4H-SiC, oxygen-titanium pair (OC–TiSi), most stable geometry for each charge state
functional: r²SCAN
remark: the spin is unsure; not checked against measurements
relaxation volume in charge state 0: 6.1 Å^3
slope of the defect formation energy versus biaxial strain in the (001) plane (tensile positive) for charge state 0: -112 meV/%
dE_f/dε for uniaxial stress ∥ [100] (ε > 0 in tension, q = 0, min. over orientations): -70 meV/%
maximum ∂E_form/∂ε over orientations, uniaxial tension along [100] with lateral relaxation, charge state 0: 5 meV/%

a-Al2O3 on a-In3GaZn2O8, O atom (bonded to 1 H at 0.98 Å, 1 Ga at 1.97 Å, 1 Zn at 2.02 Å and 1 In at 2.42 Å; bonded to the added H; 1.6 Å into the amorphous In3GaZn2O8 from the interface) at an In vacancy with added H (charge +1; spin moment 1 μB; 1.6 Å into the amorphous In3GaZn2O8 from the interface) in a stack
functional: r2SCAN ΔSCF on HSE06 geometries
remark: atoms' shifts narrowly missed their lab check; one small model of the interface; the mean of any spin-split line; the passivant doesn't stay bonded at the defect
change in the same atom's O 1s binding energy on introducing the defect: 2.32 eV

(101)-oriented alpha-cristobalite SiO2 with 4.9 Q3 Si-OH surface sites per nm², band of the Si-O stretch of O bonded to Al and Si (mixed with the Al-O stretch of O bonded to Al and Si; one mode per cell) at the reacting site before the step Al-O-H* + HfCl4 → Al-O-HfCl3* + HCl (earlier: AlMe3 monomer binds at O-H and loses Me as CH4, then H2O replaces the grafted group's Me with OH, releasing CH4 (twice)), in-plane cell area of 1.6 nm²
functional: rev-vdW-DF2
average interatomic distance in the bonds that stretch: 1.600 angstrom

Cu (space group Fm-3m), cleavage fracture on a (111) plane decorated with Sn_Cu substitutional defects, tin sheet concentration 9.04/nm², equivalent to 1 in every 2 primitive planar cells, neutral supercell, split at an interlayer distance of 2.06 Å
functional: r2SCAN+rVV10 on r2SCAN geometries
remark: not checked against measurements; the guests by themselves already part the crystal
change in the work of rigid separation from the pure host value, per tin atom: -1.32 eV
critical stress σ_c for rigid cleavage, estimated at the r²SCAN peak-stress opening: 10.3 GPa
relative change in peak traction compared with the pure crystal, estimated at the r2SCAN peak opening: -57.4 %

amorphous In-Zn oxide (In:Zn = 1:3), random atom, defect-free
functional: r2SCAN ΔSCF
remark: not checked against measurements; a learned potential made the glass
Zn 2p BE shift vs. the defect-free film's Zn mean (average of the 10 sites with 4 O as bonded neighbors): -0.04 eV
Zn 2p BE shift vs. the defect-free film's Zn mean (average of the 4 sites with 5 O as bonded neighbors): 0.01 eV

elementary step Mo(N(CH3)2)4* → Mo(CH3NCH2)(N(CH3)2)3* + H* on the Si-covered Mo(321) surface (5.4 Si atoms nm⁻²), in-plane cell area 1.67 nm²
functional: r2SCAN+rVV10//rev-vdW-DF2
remark: the same calculation in rev-vdW-DF2 missed its lab check on clean surfaces' barriers; the clean surface was searched harder than the layer; it binds differently on the clean surface
difference in gas-referenced transition-state energy between the covered and clean surfaces (covered − clean): 3.47 eV

AlN(10-10) slab with each top Al terminated by a single NH2 and each top N by a single H, surface N atom (bonded to 3 Al, and to Al of the adsorbate; 1.7 Å below the adsorbate-free surface's top heavy atom) beside the adsorbed product of the step N-AlEt2* + N2H4 → N-AlEt(NHNH2)* + C2H6 (earlier: AlEt3 monomer binds at N-H and loses Et as C2H6), adsorption density 1.08 nm⁻²
functional: PBEsol ΔSCF on r2SCAN+rVV10 geometries
remark: its lab check passed, but had no case like this; the product may have lower forms
N 1s binding energy (referenced to the vacuum level of the adsorbate-free surface, calibrated to one measured line): 400.99 eV
binding energy offset of the nitrogen 1s photoemission peak from the substrate's own peak: 0.05 eV

SiO2 on the (001) surface of Si0.75Ge0.25 constrained in plane to the silicon lattice, O atom (bonded to 2 Si at 1.62 to 1.68 Å with an angle of 124°; 2.6 Å from the defect's centre; 1.5 Å into the amorphous SiO2 from the interface) at an O vacancy (charge 0; 1.8 Å into the amorphous SiO2 from the interface) in a stack
functional: HSE
remark: one small model of the interface; the alloy is an ordered stand-in
oxygen partial atomic charge (IAO scheme, ground state): -0.92 e

protolytic elimination of HF from SiF(OCH3)3 + CH3OH to form Si(OCH3)4 in the gas phase
functional: PW6B95-D3(BJ)//ωB97X-D3(BJ)
remark: the same calculation in ωB97M-V missed its lab check on activation energies
298 K activation enthalpy for the singlet channel measured from the separated-reactant asymptote: 87.8 kJ mol⁻¹

oxygen vacancy in amorphous In–Ga–Zn–O (In:Ga:Zn = 2:1:2)
functional: r²SCAN
remark: a learned potential made the glass; not checked against measurements
standard deviation over samples of the barrier to long-range migration out of the deepest site, charge state +2: 0.13 eV

the reaction Si3H8* → SiH3SiHSiH3* + H* on Sc/Si-terminated ScSi(010) (axes c < a < b)
functional: r2SCAN+rVV10//rev-vdW-DF2
remark: the same calculation in rev-vdW-DF2 missed its lab check; it probably has a faster way to split
energy barrier for the surface reaction from the adsorbed initial state: 0.55 eV
apparent activation energy relative to the gas-phase reactant: -1.82 eV

β-Ga2O3, vanadium at the gallium position, most stable geometry for each charge state
functional: DD-r2SCAN
remark: its two charges lie on unlike sites or axes; not checked against measurements
(2+/+) thermodynamic transition level above the valence band edge: 2.11 eV
pressure coefficient of the energy separation from the VBM up to the (+2/+1) level: -16 meV/GPa
rate of change with pressure of E_C − E_T for the (+2/+1) level: 61 meV/GPa